First-principles data

Task: estimate the r²SCAN+SOC result for LaRuNi in Imma, No. 74.
Answer: density of electronic states g(E) within roughly 0.2 eV on either side of the Fermi level 0.730 states/eV per atom